Calculated properties

r2SCAN predicts that germanium on the aluminum site (Ge(Al)) in wurtzite AlN (charge +1) has an off-centre shift of germanium relative to the lattice site of 0.00 Å.